the reaction AlH(CH3)2* → Al(CH3)2* + H* on Al/Ir-terminated IrAl(110) precovered with 9.8 F per nm², 1.02 nm² cell by rev-vdW-DF2 (remark: this method missed its lab check on clean surfaces' barriers; the layer has a lower arrangement that the search missed; the saddle has no imaginary mode on a rigid slab; the surface itself rearranges; the layer rearranges into a higher form than its reference, and a lower one may exist; the search may have missed a lower arrangement of the layer; may include a further rebuilding of the surface; the clean surface was searched harder than the layer; the clean surface's value is doubtful; it binds differently on the clean surface) → difference in gas-referenced transition-state energy between the covered and clean surfaces (covered − clean) -1.22 eV
conversion of aqueous [Ba(C2H7O7P2)(H2O)6]⁺ and H2O into [Ba(C2H6O7P2)(H2O)7] and H⁺, ligand, in any protonation state: 1-hydroxyethane-1,1-diphosphonate by ωB97M-V/C-PCM//B3LYP-D4 with no outer waters and a literature proton hydration energy (remark: the same calculation in ωB97M-V/SMD missed its lab check) → acid dissociation exponent at 25 °C 2.3
OH-terminated amorphous HfO2 (6.7 OH nm⁻²), Ti atom (bonded to 4 I, and to 2 O of the surface) of intact adsorbed TiI4, coverage 0.84 per nm² by HSE06 ΔSCF on r²SCAN+rVV10 geometries (remark: its lab check passed, but had no case like this; one small patch, and a learned potential made the glass; its calibration, in a metal, may not carry over; less sure, as electrons probably drifted into a level that the hole pulls down; less sure for a transition metal in a compound) → Ti 2p3/2 core-level binding energy (CLBE, from the surface's pre-adsorption vacuum level, aligned to one measured peak) 461.90 eV
Rh_Si in CoSi(100) (Co/Si-terminated, site depth 3.0 Å) by r²SCAN+rVV10 on rescaled rev-vdW-DF2 geometries (remark: the same calculation in rev-vdW-DF2 missed its lab check on pure metals; the slab may have a lower magnetic state) → seg. energy (ref. like site at depth 4.4 Å, negative favors this site) -0.07 eV
reconstruction of the clean β-phase Ga2O3 (010) face, with 10.2 O removed per nm² and 2 F put in place of each, reaction O(surface) + 2 HF(g) → 2 F(surface) + H2O(g), 1.37 nm² cell by r²SCAN+rVV10 (remark: not checked against measurements; a rebuilt layer, which a real surface needn't reach) → average reaction energy from 7.3 per nm² to this coverage -0.76 eV
ordered AlSb0.75As0.25 (P-43m), erbium substitutional on aluminum (Er_Al), an ordered alloy by hybrid DFT (HSE06) → only stable charge state 0.00 e
dimerized Si(100) (2×1) fully covered by OH/H pairs, one per dimer, with the OH groups in line along one side of the row, Sn atom (in Cl3Sn; bonded to 3 Cl, and to Si of the surface) of reacted SnCl4 (split into Cl3Sn (on Si) and Cl (on Si)), coverage 0.85 per nm² by PBEsol ΔSCF on r²SCAN+rVV10 geometries (remark: its lab check passed, but had no case like this; the surface is metastable, as it has a lower form; its calibration, in a metal, may not carry over; other products may be lower; less sure, as electrons probably drifted into a level that the hole pulls down) → Sn 3d5/2 core-level binding energy (CLBE, from the surface's pre-adsorption vacuum level, aligned to one measured peak) 491.31 eV
IrCl3(ads) on C2H5-precovered Ir(111) with a C2H5 areal density of 4.8 × 10^14 cm⁻², 1.03 nm² cell by rev-vdW-DF2 (remark: this method missed its lab check on clean surfaces; it may split as it lands) → E_ads − E_ads(clean surface), positive if weaker 0.98 eV
CH3CCH on Al-terminated ZrAl3(110) with the ZrAl₃-type (D0₂₃) structure by optB88-vdW//rev-vdW-DF2 (remark: the same calculation in rev-vdW-DF2 missed its lab check on binding energies) → adsorption free energy in the harmonic approximation at 200 °C and 10 Pa -1.03 eV, adsorption free energy in the harmonic approximation at 300 °C and 10 Pa -0.76 eV, adsorption free energy in the harmonic approximation at 400 °C and 10 Pa -0.50 eV
amorphous Ga-Zn-O with Ga:Zn = 1:1, Ga atom (bonded to 4 O at 1.81 to 1.90 Å) (the lower in coupling of 2 such), defect-free, quenched sample 4 by LAK on r²SCAN geometries (remark: such values missed their lab check; a learned potential made the glass) → C_Q (e²qQ/h) of ⁷¹Ga 15.2 MHz
Mo3Si (Pm-3n), neutral Mo vacancy by optB86b-vdW on r²SCAN geometries (remark: not checked against measurements) → formation energy relative to bulk Mo 2.16 eV
cyclo[C(CH3)(SiCl3)CHCHCHCH] adsorbed on Si-terminated HfSi(210) (axes b < c < a) by rev-vdW-DF2 (remark: this method missed its lab check) → surface binding energy of the adsorbate, Eb (negative if bound) -1.22 eV, formation energy with CH4(g), SiH4(g), HCl(g) and H2(g) as reference species 2.81 eV
B1-phase Zn0.67Mg0.33O with Ce occupying 2.08% of the cation sites and 2.08% of the cation sites vacant for charge compensation, stress-free, one quasi-random Zn30Mg16CeO48 cell by DFT (LDA) (remark: the same calculation in r2SCAN+rVV10 missed its lab check) → energy relative to the wurtzite-type (B4) structure 25.6 meV per formula unit
bare Ta(110), surface Ta atom (bonded to 10 Ta, and to Ta of the adsorbate; 0.3 Å below the adsorbate-free surface's top heavy atom) beside the adsorbed product of the step TaCl5 → TaCl4* + Cl*, coverage 0.81 per nm² by r²SCAN on r²SCAN+rVV10 geometries (remark: the product may have lower forms) → Q_Bader of Ta (ground state) -0.17 e, QTAIM charge of Ta in the presence of the core hole, including the hole's charge -0.94 e
alpha-quartz silica (P3_221), arsenic-carbon pair (As_Si–C_O), net spin 2 μB at charge +3 and 1 μB at charge +2, in a metastable form at charge +2 by hybrid DFT (HSE06) (remark: it has rearranged away from the named sites; one charge is never the lowest (negative U); the same atoms are lower as another defect; the spin is unsure; the pair isn't bound at some charges; an unsure charge correction; such energies were too low in their lab check) → vertical emission energy for recombination of a conduction band electron with the defect in charge state +3 5.32 eV, vertical photoionisation energy for hole release from charge state +3 2.50 eV
(100) germanium with a 2×1 dimer reconstruction and every dimer atom singly H-terminated, etch step (*Ge)2(*GeH)Ge(OH) + HF(g) → (*Ge)2GeF(OH) + *GeH2 (HF breaking the Ge-Ge dimer bond), 1.28 nm² cell by HSE06-D3(BJ)//r²SCAN+rVV10 (remark: r2SCAN+rVV10 missed its lab check on barriers) → intrinsic activation barrier (referenced to the adsorbed reactants) 1.60 eV, relative TS energy (separated reactants = 0) 1.00 eV, reverse barrier height 1.50 eV
bixbyite In2O3 (Ia-3), Mg on In's site next to Si on In's site, charge +1, spin 1/2, on the In site with 6 O at a mean 2.18 Å and the In site with 6 O at a mean 2.19 Å, about C1 symmetry, nucleus: O with 1 Mg at 2.13 Å and 2 In at 2.13 to 2.24 Å, with the most spin by r²SCAN on HSE06 geometries (remark: a lower, rearranged state exists; in a test radical the isotropic part was over 25% off the all-electron value) → isotropic ¹⁷O hyperfine constant A_iso -96.3 MHz, anisotropic part b of the ¹⁷O hyperfine interaction (A∥ = a_iso + 2b) -119 MHz
the reaction NiCl2* → NiCl* + Cl* on Ni/Si-terminated NiSi(111) precovered with 3.5 N(CH3)2 per nm², 1.16 nm² cell by RPBE//rev-vdW-DF2 (remark: the layer rearranges into a higher form than its reference, and a lower one may exist) → reverse activation barrier from the separately adsorbed products 1.53 eV, apparent activation barrier, referenced to the gas-phase reactant -1.09 eV, difference in gas-referenced transition-state energy between the covered and clean surfaces (covered − clean) 1.67 eV
reaction of Ti(CH3O)3Br with CH3OH to form Ti(CH3O)4 and HBr in the gas phase by ωB97X-D3(BJ) → first reactant's reacting Ti–Br bond length 2.39 angstrom, first-reactant Mayer bond order for the Ti–Br bond that undergoes reaction 0.93, first reactant's Hirshfeld charge on titanium 0.58 e, H–O interatomic distance for the bond undergoing reaction in the second reactant 0.96 angstrom, BO_Mayer(H–O) of the reacting bond in reactant 2 0.98
tetragonal (P42/nmc) ZrO2 with Tb on 18.8% of the cation sites and compensating vacancies on 4.69% of the O sites, stress-free, one quasi-random Zr26Tb6O61 cell by DFT (r2SCAN) (remark: not checked against measurements; the tetragonal cell is distorted, and is tetragonal only on average; nearer to cubic than to tetragonal) → average high-frequency dielectric constant ε∞ 4.87
amorphous indium gallium zinc oxide with an atomic ratio of In:Ga:Zn = 1:1:2, O atom (bonded to 1 In and 2 Ga; 2.94 Å from the defect) at an O vacancy holding two H (charge +2; as one H on metal and a hydroxyl; the missing O was bonded to 1 Ga and 2 Zn; nearest metals Ga at 1.9 Å, Zn at 2.0 Å, Zn at 2.5 Å, Ga at 3.3 Å and Zn at 3.4 Å) by LAK on r²SCAN geometries (remark: such values missed their lab check; a learned potential made the glass) → nuclear quadrupole coupling constant C_Q of ¹⁷O 5.76 MHz
chlorine-on-oxygen substitutional defect in InGaZnO4 (amorphous, low density, 5.24 g/cm³), at an O site originally bonded to Zn at 1.99 Å, Zn at 2.00 Å, In at 2.05 Å, In at 2.16 Å by HSE06 (relaxed in HSE06) (remark: a learned potential made the glass; not checked against measurements; one site in one model; includes a lasting rearrangement of the glass) → Fermi level, counted upwards from the conduction band minimum, at which the ion takes two electrons and parts into a neutral O vacancy and a distant ion (charge +1) 0.21 eV
gas-phase allyl/hydride exchange Ni(C3H5)Cp + GeH4 → Ni(H)Cp + GeH3CH2CHCH2 by PW6B95-D3(BJ)//ωB97X-D3(BJ) (remark: not checked against measurements) → enthalpy of activation at 298 K (triplet pathway, from separated reactants) 119.2 kJ mol⁻¹
amorphous indium gallium zinc oxide with an atomic ratio of In:Ga:Zn = 1:3:6, O atom (bonded to 3 In and 1 Zn; 3.81 Å from the defect) at an O vacancy (charge 0; the missing O was bonded to 1 Ga and 3 Zn; nearest metals Zn at 1.5 Å, Ga at 1.6 Å, Zn at 2.0 Å, Zn at 2.7 Å and Zn at 3.5 Å) by HSE06 on r²SCAN geometries (remark: such values missed their lab check; a learned potential made the glass) → nuclear quadrupole coupling constant C_Q of ¹⁷O 5.15 MHz
a free-standing (101) film of 6 cation layers cut from tetragonal (P42/nmc) ZrO2, indexed on a 3.6 × 3.6 × 5.2 Å cell, with 2 H2O taken up on each face, doped with 2 La for Zr and 1 O vacancy per 45 Å² cell, dopants in the second cation layer by PBEsol on r²SCAN+rVV10 geometries (remark: not checked against measurements; includes a lasting rearrangement of the host) → La dopant formation energy with hexagonal La2O3 as source and monoclinic ZrO2 as sink -0.328 eV per La
breakdown of Rh(CH3)(PF3)2 already adsorbed on rhodium (100) into Rh(PF3)2* and CH3* by harmonic transition-state theory on r²SCAN+rVV10//rev-vdW-DF2 (remark: the same calculation in rev-vdW-DF2 missed its lab check on barriers; a ligand is bound by another atom than usual; the barrier may be far too high, as the path may not begin at the reactant's lowest pose) → common logarithm of the rate constant of the back reaction in s⁻¹ per site, at 300 °C and unit coverages 7.8
O out-diffusion at the Ru(10-10) surface, the most weakly bound atom of an adsorbed layer of 14.4 O atoms/nm² (10 per cell), with the others left on the surface, from its most stable site up to 2.15 Å deep to that on the surface by rev-vdW-DF2 (remark: not checked against measurements) → Ea (overall, without ZPE) 0.87 eV, ΔE_ZPE (transition state minus initial state) -0.05 eV, frequency prefactor evaluated at 300 °C 1e+13 s⁻¹
fluorinated α-Al2O3(0001) with 10.2 F/nm², reaction Al(CH3CN)* + CH3CN(g) → Al(CH3CN)2* at a top Al atom (originally bonded to 3 F and 3 O), in a rebuilt form of the surface, 1.37 nm² cell by HSE06-D3(BJ)//r²SCAN+rVV10 (remark: not checked against measurements; a state may be metastable; the surface has many rebuilt forms, and lower ones may exist) → ligand-uptake reaction energy -0.97 eV
Al-site-doped AlP (F-43m) with 3.8×10²⁰ Sn atoms per cm³ (1.56% of that sublattice), periodic array of neutral dopants, at the undoped r2SCAN lattice, no spin-orbit coupling by LAK on r²SCAN geometries (remark: the same calculation in HSE06 missed its lab check) → calculated carrier-induced bandgap shift at matched electron density (undoped host, uniform neutralising background) -0.001 eV, optical mass of the pristine host at the same free-electron density with compensating jellium 0.419 m0, unscreened free-carrier plasma energy of the undoped crystal with as many electrons and a uniform neutralising background 1.12 eV
amorphous indium gallium zinc oxide with an atomic ratio of In:Ga:Zn = 2:1:2, O atom (bonded to 3 In and 1 Zn; 3.07 Å from the defect) at an O vacancy (charge 0; the missing O was bonded to 2 In and 1 Zn; nearest metals In at 1.7 Å, In at 1.9 Å, Zn at 2.0 Å, Zn at 2.9 Å and Ga at 3.6 Å) by LAK on r²SCAN geometries (remark: such values missed their lab check; a learned potential made the glass; the sign means little, as η is near 1) → nuclear quadrupole coupling constant C_Q of ¹⁷O -1.94 MHz
zinc blende Zn0.67Mg0.33O doped with Zr on 2.08% of cation sites, charge-compensated by cation vacancies on 2.08% of cation sites, stress-free, one quasi-random Zn30Mg16ZrO48 cell by HSE06 on r²SCAN+rVV10 geometries (remark: not checked against measurements) → energy relative to the wurtzite-type (B4) structure 46.2 meV per formula unit
Cu segregated to the coincidence interface between Rh(111) and Ti(0001), one solute atom per 1.00 nm², matched at 16:13 surface cells, rotated by 13.9°, Ti strained by 1.6% and 1.6% by RPBE (remark: the same calculation in r2SCAN missed its lab check; an idealized interface, with no sites tried inside the Ti; a lower structure may exist; the conductor would break within itself first) → ΔW_sep per solute atom (Rice-Wang), solute on the Rh fracture surface, negative for embrittlement -0.20 eV